Calculated properties

## WNi [P4/mmm]
DFT (LDA) results
density of states within about 0.2 eV of the Fermi level: 0.882 states/eV per atom
mean Fermi velocity: 4.399 10⁵ m/s
shear modulus (Hill average): 114.8 GPa
Young's modulus (Hill average): 305.9 GPa
elastic constant C11: 542.2 GPa
elastic constant C12: 151.5 GPa

## Al2Co3Mn3N2 [Pmmm]
DFT-PBEsol results
density: 6.981 g/cm³
mean distance to the nearest neighbour: 1.992 Å
lattice constant a: 3.689 Å
lattice constant b: 3.700 Å
lattice constant c: 7.383 Å
mean distance from the Al site to its 12 nearest neighbours: 2.612 Å